First-principles data

Task: estimate the r2SCAN result for Pd2CuH2 (I4/mmm, no. 139).
Answer: logarithmic average phonon frequency ω_log in r2SCAN 38.6 meV, clean-limit London penetration depth (r2SCAN) 44 nm, ξ_0 (clean limit, r2SCAN) 152 nm, Fermi-surface variation of the superconducting energy gap Δ calculated with r2SCAN 95 % and λ⟨ω²⟩ (r2SCAN) 1657 meV²

Q: What does r2SCAN give for NaLaCu2Sb2 (P-6m2, no. 187)?
A: The logarithmic average phonon frequency ω_log in r2SCAN is 10.5 meV and the λ⟨ω²⟩ (r2SCAN) is 29 meV².

Task: estimate the r2SCAN result for Li2HgPb (Fm-3m, no. 225).
Answer: logarithmic average phonon frequency ω_log in r2SCAN 5.9 meV, clean-limit London penetration depth (r2SCAN) 35 nm, ξ_0 (clean limit, r2SCAN) 210 nm, Fermi-surface variation of the superconducting energy gap Δ calculated with r2SCAN 32 % and λ⟨ω²⟩ (r2SCAN) 160 meV²

Task: estimate the r2SCAN result for CaTi4N5 (R-3m).
Answer: logarithmic average phonon frequency ω_log in r2SCAN 30.6 meV, clean-limit London penetration depth (r2SCAN) 60 nm, ξ_0 (clean limit, r2SCAN) 32 nm, Fermi-surface variation of the superconducting energy gap Δ calculated with r2SCAN 30 % and λ⟨ω²⟩ (r2SCAN) 1135 meV²